Computed values

- α-cristobalite SiO2(101) with 4.9 Q3 silanols (single Si-OH) per nm², reaction O-Si(nPr)Cl2* + H2O → O-Si(nPr)Cl(OH)* + HCl (co-reactant's ligand exchange; following O-H* + Si(nPr)Cl3 → O-Si(nPr)Cl2* + HCl; the grafted Si is bonded to one O of the surface), 1.63 nm² cell: transition-state theory on ωB97M-V//r²SCAN+rVV10 (remark: r2SCAN+rVV10 missed its lab check on barriers) log10 of the rate of crossing the barrier in s⁻¹ (from the gas at 1 Torr, per free site, 100 °C) -0.8, log10 of the rate of crossing the barrier in s⁻¹ (from the gas at 1 Torr, per free site, 200 °C) -0.3, log10 of the rate of crossing the barrier in s⁻¹ (from the gas at 1 Torr, per free site, 300 °C) 0.0, log10 of the rate of crossing the barrier in s⁻¹ (from the gas at 1 Torr, per free site, 400 °C) 0.3, log10 of the rate constant of crossing the barrier in s⁻¹ (from the adsorbed state, 100 °C) 3.3, log10 of the rate constant of crossing the barrier in s⁻¹ (from the adsorbed state, 200 °C) 5.1
- amorphous In-Zn oxide (In:Zn = 1:3), O atom (bonded to 3 In and 1 Zn; 3.69 Å from the defect) at interstitial H (charge +1; as a hydroxyl; nearest metals Zn at 2.3 Å, Zn at 2.4 Å, Zn at 2.4 Å, Zn at 2.6 Å and Zn at 2.6 Å): LAK on r²SCAN geometries (remark: such values missed their lab check; a learned potential made the glass) quadrupole coupling C_Q of ¹⁷O -1.81 MHz
- beta-Ga2O3 (space group C2/m), Ag on Ga's site, on the Ga site with 6 O neighbours at a mean 2.00 Å, net spin 1 μB at charge +1 and 2 μB at charge 0: HISS mass-weighted displacement ΔQ between the charge states (+1/0) 1.98 amu^½ Å, largest displacement of an atom between the charge states (+1/0) 0.15 Å
- breaking of the Ge-O bond of GeH3-OH with HF as the aqueous etchant, 3 further explicit waters, etchant at 1 mol/L, associative path: ωB97M-V/SMD//B3LYP-D4 (remark: this method missed its lab check; the change with temperature is unreliable) Gibbs energy barrier at 80 °C (largest rise from the reactants or any minimum reached first) 74.6 kJ/mol, log10 of the Eyring rate per bond in s⁻¹ (80 °C, 1 mol/L of etchant) 1.8